Calculated properties

TiMoRuTe [P4/nmm], element: Te by harmonic phonons in HSE06 (as a correction to r2SCAN's) -> HSE06 rms displacement of Te along one axis at 0 K 0.0302 Å, HSE06 rms displacement of Te along one axis at 298 K 0.056 Å